First-principles data

| Formula | Symmetry | Case | Method | Result | experiment |
|---|---|---|---|---|---|
| Fe4 Li1 Mn1 O8 | C2/m | - | PBE+U | crystallographic density D_x 4.58 g/cm³ | - |
| Cd1 Eu1 Sn1 | P6_3mc | - | r2SCAN | crystallographic density D_x 7.67 g/cm³; cohesive energy 2.82 eV per atom; DOS at E_F 0.14 per eV per atom | - |
| Fe2WO6 | Pbcn | - | r2SCAN+U+rVV10 | crystallographic density D_x 6.88 g/cm³; energy relative to competing phases 0 meV/atom | - |
| CaGeO3 (calcium metagermanate) | R-3 | - | r2SCAN | crystallographic density D_x 4.61 g/cm³; energy relative to competing phases 83 meV/atom; cohesive energy 5.35 eV per atom | CaGeO3 (perovskite, Pnma): density = 5.17 g/cm³ |
| K2CN2 (potassium carbodiimide) | I4/mmm | - | r2SCAN+rVV10 | crystallographic density D_x 2.20 g/cm³; energy relative to competing phases 15 meV/atom; cohesive energy 4.45 eV per atom | - |
| Ag1 Cl6 Ir1 K2 | P-3m1 | - | r2SCAN+rVV10 | crystallographic density D_x 3.70 g/cm³; energy relative to competing phases 31 meV/atom; cohesive energy 3.40 eV per atom | - |
| epsilon-thulium sesquisulfide | - | - | HSE06 | crystallographic density D_x 5.96 g/cm³; energy relative to competing phases 19 meV/atom | Tm2S3 (phase not stated): density = 6.27 g/cm³ (pycnometry) |
| PbNiO3 (lead nickelate) | R3c | - | r2SCAN+U+rVV10 | crystallographic density D_x 8.91 g/cm³; energy relative to competing phases -21 meV/atom | - |
| C7H5N3S2 | P1 | - | r2SCAN+D4 | crystallographic density D_x 1.44 g/cm³; energy relative to competing phases 355 meV/atom | - |
| As1 K1 N3 | P-42m | - | r2SCAN+rVV10 | crystallographic density D_x 2.49 g/cm³; energy relative to competing phases 246 meV/atom; cohesive energy 3.69 eV per atom | - |
| K2CO3 (pearl ash) | P6_3/mmc | - | r2SCAN | crystallographic density D_x 2.36 g/cm³; energy relative to competing phases 15 meV/atom; cohesive energy 4.87 eV per atom | K2CO3 (P21/c): density = 2.43 g/cm³ (298 K) |
| B1 Ge3 Ta4 W1 | Cmcm | - | PBE | crystallographic density D_x 13.69 g/cm³; energy relative to competing phases 77 meV/atom; cohesive energy 6.80 eV per atom; DOS at E_F 0.44 per eV per atom | - |
| Ag1 Lu1 Se2 | R3m | - | r2SCAN | crystallographic density D_x 6.93 g/cm³; energy relative to competing phases 32 meV/atom; cohesive energy 4.38 eV per atom | Ag1 Lu1 Se2 (orthorhombic, AgErSe2 type, P212121): density = 7.64 g/cm³ (X-ray density) |
| Cr3 F8 | C2/m | - | r2SCAN+U | crystallographic density D_x 3.25 g/cm³; energy relative to competing phases 28 meV/atom | - |
| Cu3 Na5 O6 | C2 | - | r2SCAN | crystallographic density D_x 3.51 g/cm³; energy relative to competing phases 43 meV/atom; cohesive energy 3.62 eV per atom | - |
| Ga2 K2 Pb1 | I4/mmm | - | r2SCAN | crystallographic density D_x 4.25 g/cm³; energy relative to competing phases 95 meV/atom; cohesive energy 2.23 eV per atom; DOS at E_F 0.22 per eV per atom | - |
| NiAs2 (nickel diarsenide) | C2/c | - | r2SCAN | crystallographic density D_x 6.53 g/cm³; cohesive energy 3.65 eV per atom | NiAs2 (rammelsbergite, Pnnm): density = 7.1 g/cm³ (specific gravity) |
| Cd(OH)2·3H2O | C2 | - | r2SCAN+rVV10 | crystallographic density D_x 2.91 g/cm³; energy relative to competing phases 36 meV/atom; cohesive energy 3.52 eV per atom | - |
| Cu1 F2 O2 Sr2 | I4/mmm | - | r2SCAN | crystallographic density D_x 5.11 g/cm³; cohesive energy 5.04 eV per atom | - |
| Cd1 Te3 Tl4 | Iba2 | - | r2SCAN+rVV10 | crystallographic density D_x 8.41 g/cm³; cohesive energy 2.64 eV per atom | - |
| Mo1 N2 V1 | P6_3/mmc | - | PBE | crystallographic density D_x 7.79 g/cm³; energy relative to competing phases -5 meV/atom; cohesive energy 6.35 eV per atom; DOS at E_F 0.32 per eV per atom | - |
| As3 Mg4 Na1 | R-3m | - | r2SCAN | crystallographic density D_x 3.09 g/cm³; energy relative to competing phases 24 meV/atom; cohesive energy 2.84 eV per atom | - |
| Ir1 K1 O6 Rb2 | C2/m | no spin | r2SCAN | crystallographic density D_x 4.79 g/cm³; cohesive energy 3.76 eV per atom | - |
| B2 Ca1 H2 O5 | I-42m | - | r2SCAN | crystallographic density D_x 2.55 g/cm³; energy relative to competing phases 115 meV/atom; cohesive energy 5.59 eV per atom | - |
| majindeite (Mg2Mo3O8) | - | - | r2SCAN+U | crystallographic density D_x 5.41 g/cm³; energy relative to competing phases 68 meV/atom | - |
| Pt2 Y1 Zr1 | Pmn2_1 | - | r2SCAN | crystallographic density D_x 11.48 g/cm³; energy relative to competing phases 19 meV/atom; cohesive energy 6.54 eV per atom; DOS at E_F 0.68 per eV per atom | - |
| tetragonal VIr | - | - | PBE | crystallographic density D_x 14.53 g/cm³; energy relative to competing phases 27 meV/atom; cohesive energy 6.86 eV per atom; DOS at E_F 1.11 per eV per atom | - |
| Ba4 Cu2 O9 Tl2 | Pmmm | - | r2SCAN | crystallographic density D_x 7.01 g/cm³; cohesive energy 4.49 eV per atom | - |
| Cl6 K2 Ni1 Pd1 | Fm-3m | - | r2SCAN+U+rVV10 | crystallographic density D_x 3.30 g/cm³; energy relative to competing phases 57 meV/atom | - |
| Cr1 Ni2 O5 | I4_1/amd | - | r2SCAN+U | crystallographic density D_x 4.47 g/cm³; energy relative to competing phases 73 meV/atom | - |
| Ca1 Li4 Mg1 O4 | P-3m1 | - | r2SCAN | crystallographic density D_x 2.77 g/cm³; energy relative to competing phases 43 meV/atom; cohesive energy 4.53 eV per atom | - |
| LiV3O4 | Pm-3m | - | r2SCAN+U | crystallographic density D_x 5.00 g/cm³; DOS at E_F 0.43 per eV per atom | - |